- (001) scheelite-type CaSeO4 surface, t_film = 8.7 Å: DFT-PBE surface energy 0.35 J/m²